At the r2SCAN+rVV10 level, tetragonal actinium copper antimonide AcCuSb<sub>2</sub> (space group #129) shows a ΔE<sub>f</sub> of -0.81 eV per atom.
According to r2SCAN meta-GGA, cubic magnesium platinum silicide MgPtSi (space group #216) has a ΔE<sub>f</sub> of -0.64 eV per atom.
At the r2SCAN meta-GGA level, tetragonal Cs<sub>3</sub>MgIBr<sub>4</sub> (space group #140) shows a ΔE<sub>f</sub> of -1.90 eV per atom.
At the r2SCAN meta-GGA level, cubic ordered Ba<sub>0.75</sub>Ca<sub>0.25</sub>F<sub>2</sub> (space group #221) shows a ΔE<sub>f</sub> of -4.16 eV per atom.